First-principles data

* Ba$_2$La$_2$Cu$_2$S$_4$TeSe in Amm2: HSE06 calculated band gap E$_g$ 1.8 eV
* Al$_4$NP$_2$As in Pm, lattice fixed to that of Ga$_4$NP$_2$As: r2SCANh calculated band gap E$_g$ 0.7 eV
* Nb$_2$TiAu$_2$ in I4/mmm: HSE06 calculated band gap E$_g$ 0.0 eV
* BeZnCd$_4$Se$_6$ in Cm, lattice fixed to that of BeZnCd$_4$S$_6$: HSE06 calculated band gap E$_g$ 2.5 eV
* NaPbSb in P6$_3$mc: HSE06 (remark: doubtful: the gap is so narrow that the bands may be crossed or inverted) calculated band gap E$_g$ 0.1 eV
* Cs$_2$SrMnBr$_6$ in Fm$\bar{3}$m: MS0 calculated band gap E$_g$ 3.6 eV
* BeO in P4$_2$/mnm, under uniaxial strain of +2% in the [110] direction, other dimensions fixed: MN15 calculated band gap E$_g$ 10.5 eV [observed: unstrained BeO (P63mc): band gap 10.6 eV]
* LaPd3Au2 in P6/mmm, on the lattice of SrPd3Au2: HISS calculated band gap E$_g$ 0.0 eV
* MgCdGe$_2$BiAs$_3$ in P1: HSE06 calculated band gap E$_g$ 0.5 eV
* HfZr2PbO8 in I-42m, at 2.5 GPa: HSE06 calculated band gap E$_g$ 3.6 eV
* Zn$_4$S$_3$Te in I$\bar{4}$2m: HISS+SOC calculated band gap E$_g$ 3.0 eV
* CuC2N3 in Cmcm, -2% biaxial strain in the (001) plane: rVV10 calculated band gap E$_g$ 1.9 eV
* Ba$_6$S$_5$Te in C2/m: RS-DDH+SOC calculated band gap E$_g$ 3.2 eV
* Sr₆SeSTe₄ in C2/m: rMS-RPBEl calculated band gap E$_g$ 2.1 eV
* Sc$_5$Ga$_3$N$_8$ in Pmmm, lattice fixed to that of Sc$_5$In$_3$N$_8$: GW (G0W0@HSE06) calculated band gap E$_g$ 1.9 eV
* ScTiFe$_2$Re$_2$ in Imm2: HSE06 (remark: doubtful) calculated band gap E$_g$ 0.0 eV
* Hf3ZrCl8 in R3m: rVV10 calculated band gap E$_g$ 0.8 eV
* BaNiF$_6$ in R$\bar{3}$: GW (G0W0@PBE) calculated band gap E$_g$ 4.4 eV
* AtCl$_3$ in Cmc2$_1$, +5.4% [100]/[001] shear strain: HSE06+D3 (remark: doubtful: it relaxed to a cell whose proportions differ from the given one's by over 8%) calculated band gap E$_g$ 2.5 eV
* Al$_3$BNP$_3$ in Cm, under 6 GPa: optB88-vdW calculated band gap E$_g$ 0.4 eV
* Te$_2$Se in R3m: MN15 calculated band gap E$_g$ 1.8 eV
* Mg2Sn2Se3Te in Cm: HSE12s calculated band gap E$_g$ 0.7 eV
* Fr$_6$H$_2$BrCl$_3$ in Cm, (100) biaxial strain, ε$_∥$ = +3%, ε$_⊥$ = 0: HSE06 calculated band gap E$_g$ 3.4 eV
* Ti$_4$Co$_2$AlGa$_5$ in I4mm: HSE06 calculated band gap E$_g$ 0.0 eV